Formula	Symmetry	System	Method	Remark	Calculated band gap E_g [eV]
MgLaCu₂	P6₃/mmc	-	r²SCAN+SOC	-	0.00
NaAlPb₂O₆	R3	-	HSE	-	1.81
CaMg₅Pt₆	Cmmm	(010)-oriented surface, 12.7 Å thick	HSE	-	0.00
Pd₂NiF₈	C2/m	(100)-oriented surface, 4.5 Å thick	HISS	not the ground state	0.00